Calculated properties

LaF3(0001), ligand transfer F* + Al(CH3)3 → CH3* + AlF(CH3)2, which hands CH3 to a top La atom (originally bonded to 9 F), 1.33 nm² cell | r²SCAN+rVV10 (remark: the ligand ends on another atom) | ΔZPE of reaction (separated reactants → separated products) 0.00 eV
thermal PtSi ALD on PtSi(011) (Si termination, b < a < c) with Pt(PF3)4 as the precursor and SiHCl3 followed by H2 as co-reactants, doses: 10 Pa for 2 s then 100 Pa for 10 s then 100 Pa for 10 s, with 5 s purges | a mean-field microkinetic model on rev-vdW-DF2 (worse than guessing on published processes) (remark: this model missed its lab check; growth from the precursor alone may be false; saturation is unsure, as dense layers rebuild the surface; unlimited, CVD-like growth from an endless supply of gas, off the film's composition) | net Pt deposition per ALD cycle at 300 °C 0.94 atoms/nm² | net Si deposition per ALD cycle at 300 °C 0.0064 atoms/nm² | net Pt deposition per ALD cycle at 400 °C 1.9 atoms/nm² | net Si deposition per ALD cycle at 400 °C 0.10 atoms/nm²
fluorine-terminated bixbyite-type In2O3(111) with a F surface density of 3.4 nm⁻², reaction In(HCOO)3* → In vacancy + In(HCOO)3(g) at a top In atom (originally bonded to 3 O and 3 F), 1.78 nm² cell | ωB97M-V//r²SCAN+rVV10 (remark: not checked against measurements; a state may be metastable) | E_des of the etch product 5.47 eV
gas-phase reaction MoHF4 → MoF3 + HF | transition-state theory on CCSD(T)//PBE0-D3(BJ) (remark: not checked against measurements; the products need a change of spin) | log10 k∞ (s⁻¹) at 200 °C -2.9 | log10 k∞ (s⁻¹) at 300 °C 0.0 | log10 k∞ (s⁻¹) at 400 °C 2.0
diamond cubic Si in Fd-3m, Al on Si's site next to interstitial Co, charge 0, spin 1, about C3v symmetry, nucleus: Al with 4 Si at 2.38 to 2.47 Å and 1 Co at 2.42 Å, part of the defect, 2.42 Å from the atom with the most spin | DD-PBE0 on HSE06 geometries (remark: the isotropic part lacks core polarization) | ²⁷Al isotropic hyperfine coupling constant 1.57 MHz | ²⁷Al anisotropic hyperfine constant b (A∥ = a + 2b) -2.33 MHz
sapphire (Al2O3), substitutional platinum on the aluminum site, charge -3 | r²SCAN (remark: such values missed their lab check, which had only other elements) | defect-induced change in the 2p binding energy of one aluminum atom 2.4 Å from the center of the defect (initial-state model, relative to the perfect crystal) -0.99 eV | defect-induced change in the 2p binding energy of one aluminum atom 2.7 Å from the center of the defect (initial-state model, relative to the perfect crystal) -1.08 eV | aluminum 2p initial-state core-level shift (CLS) in binding energy with respect to the pristine crystal, for the one atom with the lower value among 2 inequivalent types 2.8 Å from the center of the defect -0.95 eV | initial-state chemical shift of the aluminum 2p binding energy, referenced to the perfect lattice, for the atom with the higher value of 2 distinct kinds lying 2.8 Å from the centre of the defect -0.66 eV | defect-induced change in the 2p binding energy of one aluminum atom 3.0 Å from the center of the defect (initial-state model, relative to the perfect crystal) -1.42 eV | defect-induced change in the 2p binding energy of one aluminum atom 3.4 Å from the center of the defect (initial-state model, relative to the perfect crystal) -1.60 eV
the Σ21 (4-21)[11-2] symmetric tilt grain boundary in CsCl-type RuAl | GGA-PBEsol (remark: not checked against measurements) | work of separation into two free surfaces 4.04 J m-2
siloxane-bridged α-quartz SiO2(0001) with 7.0 HCl/nm² adsorbed on the bare surface, 1.44 nm² cell | r²SCAN+rVV10 (remark: a rebuilt layer, which a real surface needn't reach) | ⟨q_Bader⟩, added H, CN_O = 1 0.63 e | average H–O bond length of added H bonded to 1 O 0.965 Å
Ti(HI)NI3* on N/Ti-terminated TiN(100) | RPBE//rev-vdW-DF2 (remark: the same calculation in rev-vdW-DF2 missed its lab check) | E_form using solid Ti and HI, NH3 and H2 gases as references -4.61 eV
O vacancy in amorphous Ga–Zn–O with a cation ratio Ga:Zn of 5:1, mean over samples, Fermi level at the conduction band minimum, against ½O2 | DD-PBE0 (remark: a learned potential made the glass; not checked against measurements) | minimum formation energy among the sites for charge +2 4.59 eV | minimum formation energy among the sites for charge 0 2.85 eV
reaction MoCl4* + SiCl3* → MoCl3* + SiCl4* on Si-terminated hexagonal MoSi2(10-11) | rev-vdW-DF2 (remark: this method missed its lab check; the surface itself rearranges; only an estimate, as no saddle converged; further bonds break past the saddle) | energy barrier measured from the isolated adsorbed reactants 0.30 eV
amorphous multicomponent oxide with In, Ga and Zn cations in a mole ratio of 1:2:1, Ga atom (bonded to 4 O; 3.73 Å from the defect) at interstitial H (charge -1; as H on metal; nearest metals Zn at 1.8 Å, In at 1.9 Å, Zn at 2.8 Å, Ga at 3.0 Å and Zn at 3.2 Å) | HSE06 on r²SCAN geometries (remark: such values missed their lab check; a learned potential made the glass; usually not the lowest form at this charge; includes a lasting rearrangement of the glass) | C_Q(⁷¹Ga) 18.9 MHz
the reaction SiHF3* → SiHF2* + F* on Si-terminated MnP-type RhSi(011) (axes b < a < c) | rev-vdW-DF2 (remark: this method missed its lab check; only an estimate, as no saddle converged; the top lies below the separated reactants or products) | barrier height from the adsorbed reactant to the transition state -0.05 eV | ETS relative to the gas-phase reactant -0.29 eV
gas-phase silylation Ir(EtCp)(chd) + SiH4 → Ir(SiH3)(chd) + EtCpH, EtCpH: 1-ethylcyclopentadiene, chd: 1,3-cyclohexadiene | PW6B95-D3(BJ)//ωB97X-D3(BJ) (remark: not checked against measurements) | 298 K reaction enthalpy 209.0 kJ mol⁻¹
cubic W in No. 229, randomly distributed Al_W substitutional defects, 3.0 per 100 lattice sites | GGA-PBEsol | typical Al–Al nearest-neighbor distance 5.34 Å | typical dNN(Al→W) 2.74 Å | typical W–W nearest-neighbor distance 2.70 Å
surface reaction CCN_ads → C2_ads + N_ads on RhAl(110), Al/Rh termination | r²SCAN+rVV10//rev-vdW-DF2 (remark: the same calculation in rev-vdW-DF2 missed its lab check) | barrier height from the adsorbed reactant to the transition state 2.02 eV
cyclo[CH(CH(CH3)2)CH2CH2CH(CH3)CH2CH2] adsorbed on Ru(10-11) | r²SCAN+rVV10//rev-vdW-DF2 (remark: the same calculation in rev-vdW-DF2 missed its lab check) | Ead (negative = bound) -1.53 eV | formation energy with CH4(g) and H2(g) as reference states 5.57 eV
perovskite CaTiO3 with 1 La for Ca and 1 Al for Ti in 8 formula units, one quasi-random cell, stress-free, space group P1 | r²SCAN+rVV10 (remark: not checked against measurements) | fraction of O character at the top of the valence band 0.95 | fraction of Ti character at the bottom of the conduction band 0.94
O vacancy in an Mo(110)/monoclinic HfO2(010)/Mo(110) stack, 1.6 Å from the electrode's outer plane at interface 1, at a site bonded to 2 Hf + 2 Mo, 9.4×10¹³ per cm² | HSE (remark: one site in one model) | number of electrons the electrode gains from the defect, from Bader analysis 0.96
vacuum-separated HfO2 (111) slab containing 5 cation planes and constructed from the non-centrosymmetric orthorhombic structure (space group Pca2_1), polar axis c, at +3% biaxial strain, with 1 × (OH⁻ added on the positive face and H⁺ added on the negative face) per 48 Å² cell | r²SCAN+rVV10 (remark: not checked against measurements; sensitive to the arrangement of H) | E_vac at the face with positive polarisation charge referenced to E_vac at the face with negative polarisation charge 0.87 eV | ionisation energy change ΔIE from the bare film (bulk band-edge reference, two-face average) -0.47 eV
gas-phase dissociative ionization e⁻ + Ti(NCO)(OMe)3 → Ti(OMe)3 + NCO⁺ + 2 e⁻ | PBE0-D3(BJ)//ωB97X-D3(BJ) (remark: not checked against measurements) | thermodynamic threshold energy at 0 K 16.05 eV
bare molybdenum(110), full inhibitor layer of octylphosphonic acid (bound by OctPO3H2 → PC8H18O3* + ½ H2), 1.54 nm² cell, 5.9 molecules per nm² | rev-vdW-DF2//r²SCAN+rVV10 (remark: r2SCAN+rVV10 missed its lab check on layers' densities and losses) | average ΔE of reaction per molecule -2.83 eV | reaction energy for returning the most weakly bound molecule to the layer -1.92 eV
trigonal Ta2C in No. 164, hydrogen in an interstitial position, most stable site, H next to 4 Ta | r²SCAN | nearest H–Ta separation 1.85 Å | separation of the hydrogen atom from the closest ideal H-neighboring tantalum lattice site 1.78 Å
amorphous In-Zn-O with In:Zn = 5:1, O atom (bonded to 4 In; 3.84 Å from the defect) at an O vacancy (charge +2; the missing O was bonded to 4 In; nearest metals In at 2.3 Å, In at 2.5 Å, In at 2.6 Å, In at 2.7 Å and Zn at 3.2 Å) | r²SCAN (remark: not checked against measurements; a learned potential made the glass; without the cell's charged background, about 0.2 eV higher per unit of positive charge; with the core hole its sign may differ) | initial-state ΔBE(O 1s) vs. the O mean in the defect-free film -0.06 eV | defect-induced initial-state shift in the O 1s binding energy of the same atom 0.05 eV